According to r²SCAN+U shifted to the HSE06 gap, ZnMnSi₄O₁₀ (P4/ncc, No. 130) has an ordinary refractive index at 589 nm of 1.64 and a refractive index along the c axis at 589 nm of 1.63.
According to r2SCAN meta-GGA, Sr₂Pt₆BAs (I4mm, No. 107) has an ε_2 at 3 eV excluding the intraband (Drude) term of 12 and an ε_2 at 5 eV excluding the intraband (Drude) term of 5.1.